## NiIn2 (space group Fm-3m)
SevenNet-l3i5 (machine-learned potential) results
longitudinal speed of sound in a polycrystal: 3.674 km/s
transverse speed of sound in a polycrystal: 1.678 km/s
elastic Debye temperature: 206.4 K

## barium molybdate (space group C2/c), Ir(Mo), 1 in 4
PBEsol+SOC results
net spin moment of the cell: 1.015 μB
largest spin moment on one atom: 0.447 μB
largest orbital moment on one atom, in size: 0.151 μB